Computed values

Within r²SCAN+rVV10, cluster of 3 Co atoms on Si(110) terminated by a single H on each top Si atom (energetically lowest form found, including reactive binding to the surface) (remark: this method missed its lab check; it reacts with the surface, and a lower structure may well be missing; the reference is hcp Co, though this method puts fcc lower) is found to have an energy per metal atom referenced to the bulk phase of the metal of 1.34 eV.

Within r²SCAN+rVV10, Ru_n (n = 5) on an α-cristobalite SiO<sub>2</sub>(101) slab carrying 4.9 surface NH<sub>2</sub> groups/nm² (most stable cluster geometry obtained, surface reaction not included) (remark: this method missed its lab check; may include a change of the surface itself; the surface is metastable, as it has a lower form) is found to have an energy per metal atom referenced to the bulk phase of the metal of 3.16 eV and an E<sub>b</sub>/n relative to isolated gas-phase atoms (positive = bound) of 3.51 eV.